First-principles data

compound & symmetry & system & theory & remark & result \\
\hline
HfO4Zr & P-1, #2 & Pd in an interstitial position (Pd_i), alloy with an ordered atomic arrangement & G₀W₀@r2SCAN + r2SCAN relaxation energies & a lower state may be missing; less sure for a partly filled d or f shell; a charge may not be stable; the carriers may be the host's own; the host's gap may be too narrow; not converged with the cell's size; not checked against measurements & ε(2-/3-) − E_v 5.71 eV \\
AlN & - & Be substituting for Al neighboring Zr substituting for Al (BeAl–ZrAl), most stable geometry for each charge state & HSE06 & not checked against measurements & ε(0/1-) − E_v 5.00 eV; pressure coefficient of the (0/-1) transition level relative to the valence band maximum 12 meV/GPa; pressure derivative of the (0/-1) level depth below the conduction-band minimum 32 meV/GPa \\
baddeleyite-type HfO2 & - & C substituting for O neighboring Si substituting for Hf (CO–SiHf), 4-fold Hf-coordinated O site, mean distance 2.20 Å, total magnetic moment 1 μB for q = -1 and 0 μB for q = -2 & r²SCAN & one charge is never the lowest (negative U); this method missed its lab check & ε(1-/2-) − E_v 2.65 eV; E_c − ε(1-/2-) 1.94 eV \\